Simulation summary

Formula & Space group & Case & Theory & Mean electron mass [m_e] \\
\hline
CdCsAs & #129 & - & HSE06 & 0.24 \\
GaInSe2 & #51 & 2D form, 2L & HSE06+D3 & 0.16 \\